DFT results

| Compound | Space group | Case | Method | Remark | Result |
|---|---|---|---|---|---|
| TaNb$_{14}$Rh | P4/mmm | - | r2SCAN | - | colour CIELAB (L*) 83; colour CIELAB (a*) 2; colour CIELAB (b*) 3; colour CIELAB (C*) 4 |
| Y$_{2}$Sn$_{3}$ | P$\bar{1}$ | - | r2SCAN | - | volume 26.6 Å³ per atom |
| SrGeOSe$_{2}$ | P2$_{1}$2$_{1}$2$_{1}$ | - | r2SCAN | - | hole mass (along a) 0.68 m_e; hole mass (along b) 2.9 m_e; hole mass (along c) 2.9 m_e |
| Ti$_{3}$CrMn$_{4}$ | P4/mmm | - | r2SCAN | - | mean Bader charge (Ti) 1.09 e; mean Bader charge (Cr) 0.17 e; mean Bader charge (Mn) -0.86 e |
| ScW$_{2}$Mo$_{8}$ | C2/m | - | r2SCAN | - | nearest neighbours (W–Mo) 2.66 Å; nearest neighbours (Mo–Mo) 2.67 Å; nearest neighbours (Sc–Mo) 2.82 Å |
| cobalt disulphide | Pnma | - | r2SCAN | - | electron mass (along c) 1.0 m_e; electron mass (along a) 1.3 m_e; electron mass (along b) 1.9 m_e |
| La6InSe5 | C2/m | - | r2SCAN+rVV10 | - | mean Bader charge (La) 1.53 e; mean Bader charge (In) -1.77 e; mean Bader charge (Se) -1.49 e |
| NiAgZn$_{4}$ | C2/m | - | r2SCAN | metallic, and in good metals electrons carry most of the heat | bulk over shear modulus 3.00; longitudinal sound speed 4.40 km/s; transverse sound speed 2.11 km/s; mean sound speed 2.38 km/s; Debye temperature 296 K; minimum lattice thermal conductivity 0.84 W/(m K) |
| BeSnSb$_{2}$ | I$\bar{4}$2d | - | HSE06 | - | calculated least direct gap 0.79 eV; calculated band gap with spin-orbit coupling 0.33 eV; calculated least direct gap with spin-orbit coupling 0.55 eV |
| CoSnSe3 | P21/m | - | r2SCAN+rVV10 | - | mean Bader basin volume (Co) 10.8 Å³; mean Bader basin volume (Sn) 19.7 Å³; mean Bader basin volume (Se) 25.7 Å³ |
| FeRh$_{3}$Al$_{2}$ | P4/mmm | - | r2SCAN | - | bulk modulus 216 GPa |
| K$_{5}$AuF$_{8}$ | I$\bar{4}$ | - | r2SCAN | - | formation energy -2.46 eV per atom |
| CaCu5Si2 | Immm | - | r2SCAN | - | nearest neighbours (Cu–Si) 2.28 Å; nearest neighbours (Ca–Si) 2.98 Å |
| TaVSi | P4/nmm | - | r2SCAN | - | absorption of a small sphere in water (400 to 700 nm) 11 μm²/μm³; absorption of a small sphere in water (700 to 1350 nm) 5.4 μm²/μm³ |
| Sc$_{3}$Pt$_{2}$CuIn$_{3}$ | P$\bar{6}$2m | - | r2SCAN | - | permittivity at 633 nm (ε1) -0.05; permittivity at 633 nm (ε2) 23 |
| V13Mo2 | P-1 | - | r2SCAN | metallic, and in good metals electrons carry most of the heat | bulk over shear modulus 3.00; longitudinal sound speed 5.90 km/s; transverse sound speed 2.83 km/s; mean sound speed 3.19 km/s; Debye temperature 396 K; minimum lattice thermal conductivity 1.1 W/(m K) |
| TiTa3B8 | P6/mmm | - | r2SCAN | - | reflectance (450 nm) 56 %; reflectance (550 nm) 66 %; reflectance (633 nm) 66 %; reflectance (650 nm) 67 % |
| AuCrSnSe$_{3}$ | Cmcm | - | r2SCAN | - | field gradient Vzz (Cr) 3.57 ×10²¹ V/m²; field gradient's asymmetry (Cr) 0.28; quadrupole coupling size (Cr) 13.0 MHz; highest NQR line (Cr) 6.57 MHz; field gradient Vzz (Sn) 13.5 ×10²¹ V/m²; field gradient's asymmetry (Sn) 0.84 |
| CaIrAl4 | Pmma | - | r2SCAN | - | elastic constant (C44) 74.6 GPa; elastic constant (C55) 50.2 GPa; elastic constant (C66) 81.6 GPa |
| Np$_{2}$Se$_{5}$ | P4$_{2}$/nmc | - | r2SCAN | - | colour CIELAB (L*) 61; colour CIELAB (a*) 12; colour CIELAB (b*) 3; colour CIELAB (C*) 12 |
| Sr3Pt2Sb4 | C2/m | - | r2SCAN+rVV10 | - | electrons per atom (filled shells, Pt 5d) 9.2; band centre from the Fermi level (filled shells, Pt 5d) -3.47 eV; electrons per atom (filled shells, Sb 5s) 1.7; band centre from the Fermi level (filled shells, Sb 5s) -9.69 eV; electrons per atom (filled shells, Sb 5p) 3.9; band centre from the Fermi level (filled shells, Sb 5p) -3.10 eV |
| Ba$_{3}$SrCl$_{8}$ | I4/mmm | - | r2SCAN+rVV10 | - | electrons per atom (filled shells, Ba 5p) 6.0; band centre from the valence band top (filled shells, Ba 5p) -10.23 eV; electrons per atom (filled shells, Cl 3p) 5.8; band centre from the valence band top (filled shells, Cl 3p) -1.01 eV |
| K$_{3}$NpO$_{4}$(OH)$_{2}$·2H$_{2}$O | P2$_{1}$/c | - | r2SCAN | - | elastic constant (C46) 2.0 GPa |
| GdVF$_{6}$ | Fm$\bar{3}$m | - | r2SCAN+U | - | electron effective mass 9.00 electron masses |
| Fe2 Ge2 Ho1 | I4/mmm, tetragonal | - | r2SCAN | - | nearest neighbours (Fe–Ge) 2.45 Å; nearest neighbours (Ho–Ge) 3.02 Å |
| Ni2 P2 Tb1 | I4/mmm, tetragonal | - | r2SCAN | - | bulk modulus 158 GPa |
| SrRuIr$_{2}$Ga$_{4}$ | R$\bar{3}$m | 193Ir Mössbauer spectrum | r2SCAN | - | isomer shift against Ir metal (Ir) -0.34 mm/s |
| Ba$_{2}$InAlO$_{5}$ | P6$_{3}$/mmc | - | r2SCAN with spin–orbit coupling | - | valence spin splitting 0.00 meV; valence spin splitting coefficient α 0.00 eV Å; conduction spin splitting 0.00 meV; conduction spin splitting coefficient α 0.00 eV Å |
| Ag$_{2}$SiTe$_{3}$ | Imm2 | - | r2SCAN+rVV10 | - | states at the Fermi level per eV per atom of its element (Ag 4d) 0.039; states at the Fermi level per eV per atom of its element (Si 3p) 0.11; states at the Fermi level per eV per atom of its element (Te 5s) 0.009; states at the Fermi level per eV per atom of its element (Te 5p) 0.15 |
| Mo2O3(PO4)2 | Pnma | - | HSE06 | - | calculated band gap 3.08 eV |
| hafnium germanate | I4$_{1}$/amd | - | r2SCAN | - | electrons per atom (filled shells, O 2p) 5.0; band centre from the valence band top (filled shells, O 2p) -2.16 eV |
| K$_{2}$RaIrO$_{4}$ | I$\bar{4}$m2 | - | r2SCAN | - | largest spin moment within a sphere 1.16 μB |